Q: What does GGA-PBEsol give for Pd2NiGe4 (R-3m, rhombohedral)?
A: The energy of formation is -0.29 eV per atom.

Task: estimate the SOGGA11 result for Ti5Sn (Cmmm, orthorhombic).
Answer: energy of formation -0.24 eV per atom

Task: estimate the r2SCAN+D3(BJ) result for SnZrSe2Te2 (Cm).
Answer: energy of formation -0.76 eV per atom

Task: estimate the GGA-PBEsol result for Ti3Pd3GeSi2 (Imm2, orthorhombic).
Answer: energy of formation -0.69 eV per atom